Calculated properties

Sc₂CO (space group C2/c) by r²SCAN => maximum ρλ over the transport axes 373 ×10⁻¹⁶ Ω m²
NiVNb₆ (space group I4/mmm) by r²SCAN => maximum ρλ over the transport axes 19.7 ×10⁻¹⁶ Ω m²
Zn₄AuPd (space group C2/m) by r²SCAN => maximum ρλ over the transport axes 9.98 ×10⁻¹⁶ Ω m²
Sn₂Zn₂Y (space group Cmcm) by r²SCAN => maximum ρλ over the transport axes 38.1 ×10⁻¹⁶ Ω m²